Simulation summary

Q: What does r²SCAN give for La₂₂YThOTe₄₆ in P1?
A: The formation energy per atom is -1.64 eV per atom.

Q: What does r²SCAN give for diiron arsenide (Fe₂As) in P4/nmm?
A: The formation energy per atom is -0.03 eV per atom.

Q: What does r²SCAN give for ZrO2 in P-62m?
A: The formation energy per atom is -3.62 eV per atom.
Experimentally, ZrO2 (α, monoclinic, P21/c) has a formation enthalpy of -263.04 kcal/mol (single crystal, 298.15 K).

Q: What does r2SCAN+rVV10 give for Cs2SnTeSe2 in C2/m?
A: The formation energy per atom is -1.02 eV per atom.